{"compound": "rhombohedral Mn3Co4", "space_group": "R-3m", "system": "-3% equibiaxial strain in (0001), other strain components zero", "method": "DFT-LDA", "density of states within about 0.2 eV of the Fermi level [states/eV per atom]": 1.399, "energy relative to the unstrained cell [meV/atom]": 49.15, "mean in-plane stress, positive in tension [GPa]": -29.34}
{"compound": "rhombohedral Ag2In", "space_group": "R-3m", "method": "RPBE", "density of states within about 0.2 eV of the Fermi level [states/eV per atom]": 0.302, "mean Fermi velocity [10⁵ m/s]": 11.86, "Drude plasma energy (mean over directions) [eV]": 8.748, "Drude plasma energy (in the basal plane) [eV]": 8.976, "Drude plasma energy (along c) [eV]": 8.273, "resistivity times mean free path, ρλ (mean over directions) [10⁻¹⁶ Ω m²]": 8.650}
{"compound": "orthorhombic ZrSi3C2Ge2", "space_group": "Cmm2", "system": "under 5 GPa pressure", "method": "GFN1-xTB (tight binding)", "density of states within about 0.2 eV of the Fermi level [states/eV per atom]": 0.478}
{"compound": "tetragonal chromium monoboride", "method": "rev-vdW-DF2", "density of states within about 0.2 eV of the Fermi level [states/eV per atom]": 0.536}
{"compound": "rhombohedral PbSn", "space_group": "R-3m", "system": "biaxial ε∥ = +1.5%, (10-10) plane", "method": "PW91", "density of states within about 0.2 eV of the Fermi level [states/eV per atom]": 0.552, "mean Fermi velocity [10⁵ m/s]": 12.46}
{"compound": "Sn4SeTe3", "space_group": "P4/mmm", "system": "on the lattice of Ge4SeTe3", "method": "r2SCAN meta-GGA", "density of states within about 0.2 eV of the Fermi level [states/eV per atom]": 0.139}
{"compound": "orthorhombic NbTiO4", "space_group": "Cmmm", "method": "GGA-PBEsol", "density of states within about 0.2 eV of the Fermi level [states/eV per atom]": 0.562, "energy relative to the P4/mmm structure [meV/atom]": -172.4}
{"compound": "trigonal NbWSe3Te", "space_group": "P3m1", "system": "+2.25% equibiaxial strain in (0001), other strain components zero", "method": "PBE+D3(BJ)", "density of states within about 0.2 eV of the Fermi level [states/eV per atom]": 0.570, "energy relative to the unstrained cell [meV/atom]": 11.51, "mean in-plane stress, positive in tension [GPa]": 3.973}
{"compound": "rhombohedral Ti2Si3C5", "space_group": "R3m", "method": "r2SCAN meta-GGA", "density of states within about 0.2 eV of the Fermi level [states/eV per atom]": 0.301}
{"compound": "trigonal In2CO", "space_group": "P3m1", "method": "DFT-LDA", "density of states within about 0.2 eV of the Fermi level [states/eV per atom]": 0.189, "mean Fermi velocity [10⁵ m/s]": 4.337}
{"compound": "tetragonal Sn3Zn3As4", "space_group": "P-42m", "system": "under 2 GPa pressure", "method": "WC", "remark": "doubtful", "density of states within about 0.2 eV of the Fermi level [states/eV per atom]": 0.265}
{"compound": "bcc metallic lead", "method": "WC", "density of states within about 0.2 eV of the Fermi level [states/eV per atom]": 0.574, "mean Fermi velocity [10⁵ m/s]": 13.43}
{"compound": "HoNiSb", "space_group": "F-43m", "method": "GGA-PBEsol", "density of states within about 0.2 eV of the Fermi level [states/eV per atom]": 2.199, "mean Fermi velocity [10⁵ m/s]": 0.692, "spin polarisation near the Fermi level [%]": -90.69, "largest spin moment on one atom [μB]": 3.692}
{"compound": "monoclinic TiGeSi", "space_group": "C2/c", "system": "biaxial ε∥ = +1.6%, (001) plane", "method": "BLYP", "density of states within about 0.2 eV of the Fermi level [states/eV per atom]": 0.382, "energy relative to the unstrained cell [meV/atom]": 4.564, "mean in-plane stress, positive in tension [GPa]": 2.611}
{"compound": "Ag4InBi", "space_group": "P-6m2", "method": "SCAN", "density of states within about 0.2 eV of the Fermi level [states/eV per atom]": 0.278}
{"compound": "rhombohedral PbZnSe2", "space_group": "R-3m", "system": "-3.6% equibiaxial strain in (0001), other strain components zero", "method": "revPBE+D3(BJ)", "remark": "doubtful", "density of states within about 0.2 eV of the Fermi level [states/eV per atom]": 0.074}